| Compound | Symmetry | Functional | G-modulus [GPa] | Elastic modulus [GPa] | Poisson's coefficient ν | Density ρ [g/cm3] | Hydrostatic bulk modulus [GPa] | Universal elastic anisotropy index |
|---|---|---|---|---|---|---|---|---|
| BaPtGa$_{3}$ | No. 107 | r2SCAN | 32.1 | 83.8 | 0.30 | 8.24 | 70.5 | 0.27 |